With r2SCAN, we obtain for the (151) face of orthorhombic FeCo5 intermetallic [Cmmm] a surface energy σ of 2.67 J/m^2.
Calculations on the (112) surface of Cu12Al3Si [P4/mmm] with r2SCAN yield a surface energy σ of 1.62 J/m^2.
Calculations on cubic YCu2Al intermetallic [Fm-3m] with r2SCAN yield a compression modulus of 102 GPa.
Calculations on CdZnGe2As4 [I-4] with Boltzmann equation in r2SCAN+rVV10 yield a wave-like tunneling fraction of the lattice thermal conductivity at 300 K from the Boltzmann transport equation with r2SCAN of 1.06 %, a ratio of largest to smallest principal lattice thermal conductivity at 300 K from the phonon Boltzmann equation at the r²SCAN level of 1.02, a r2SCAN BTE phonon thermal conductivity κph in the direction of poorest heat conduction at 300 K of 9.98 W m-1 K-1, a r2SCAN BTE mode-averaged phonon linewidth normalized by frequency at 300 K of 1.11 % and a r²SCAN+rVV10 κl,avg at T = 300 K of 10.03 W m-1 K-1.